DFT results

## substitutional Mn at the Al site of the Σ5 (310)[001] symmetric tilt grain boundary in CsCl-type RuAl, one solute atom per 0.84 nm²
RPBE results
remark: not checked against measurements
min E_seg vs. substitutional solute in bulk RuAl (E_seg < 0: segregation favored): -0.06 eV